Computed values

| crystal | system | functional | remark | calculated Eg (slab, before recoil) [eV] |
|---|---|---|---|---|
| Si(100)-(2×1), with one NH2 and one H on each dimer, and every NH2 on the same side of the row | recoil ejection of Si from the surface, kick along the outward normal to the Si atom, which has 4 Si-Si bonds to the surface and lies 3.49 Å below the highest atom, 1.18 nm² cell at 0 K | r²SCAN | on a coarse k-mesh that may miss the band edges | 1.55 |